Computed values

a (11-20)-oriented Hf2PSe surface (R3m) (5.4 Å thick) was studied in DFT-PBEsol, where its density of states within about 0.2 eV of the Fermi energy equals 0.511 states/eV per atom.